Simulation summary

| formula | symmetry | theory | result |
|---|---|---|---|
| Y2Ir3Ge4 | Cmce | r2SCAN | unscreened plasma energy of free electrons 3.40 eV; least unscreened plasma energy over polarisations 3.10 eV; lowest plasmon 18.13 eV; sunlight absorbed by an opaque piece 47 %; daylight through a 10 nm film 30 %; width of hyperbolic range 0.00 eV |
| Rb2OsF6 | P-3m1, No. 164 | r2SCAN shifted to the HSE06 gap | refractive index at 589 nm (across c) 1.58; refractive index at 589 nm (along c) 1.55 |
| Gd3Al4AmO12 | Pm | r2SCAN shifted to the HSE06 gap | refractive index at long wavelengths 1.93; electronic permittivity 3.71; refractive index at 589 nm 1.95; birefringence at long wavelengths 0.028; birefringence at 589 nm 0.035; Abbe number 50 |
| Ba3Mg9Zn2 | Immm | r2SCAN | plasma frequency 3.09 eV; rms Fermi velocity 4.29 ×10⁵ m/s; resistivity times mean free path 23.9 ×10⁻¹⁶ Ω m²; lowest plasma frequency 2.90 eV; highest plasma frequency 3.36 eV; resistivity times mean free path along best axis 21.1 ×10⁻¹⁶ Ω m² |
| Mg8In | I4/mmm, No. 139 | r2SCAN | states at the Fermi level 0.36 per eV per atom |
| cesium magnesium phosphate | P2_1/c, No. 14 | HSE06 | theoretical least direct gap 6.49 eV; theoretical band gap with spin-orbit coupling 6.43 eV |
| LaPd9In2 | P4/mmm, No. 123 | r2SCAN | energy of formation -0.6 eV per atom |
| Rh4Zn2SnGe | P4/mmm, No. 123 | r2SCAN | theoretical band gap 0.0 eV |
| Sc2AuZn | P4/mmm, No. 123 | r2SCAN | nearest neighbours (Sc–Au) 2.91 Å; nearest neighbours (Sc–Zn) 2.91 Å |
| CsGaVF6 | P312 | r2SCAN+U | electron mass (in the ab plane) 0.58 m_e; electron mass (along c) 0.64 m_e |
| In3Al | P4/mmm, No. 123 | r2SCAN | volume 24 Å³ per atom |
| Sc4NiPt3 | Pmmm, No. 47 | r2SCAN | resistivity times mean free path along worst axis 9.11 ×10⁻¹⁶ Ω m² |